Calculations on H hopping along O-Si⁴⁺-O at a Si(001)/SiO2 interface, model A (around 20: Si-O-Si 144° and 132°) at +1.0% strain with HSE06 (CP2K, on relaxed structures, arrangements: 3) yield a defect formation energy E_form, taking the atom in crystalline silicon as the reference of 0.18 eV.
With HSE06 with spin–orbit coupling, we obtain for a-Hf0.50Si0.50/Si contact sample 4 with interstitial S in the film (site 3, neighbors: 1 Hf, 5 Si) a segregation energy ΔE_seg vs. bulk of -2.33 eV and a change in n-type Schottky barrier height of -0.162 eV.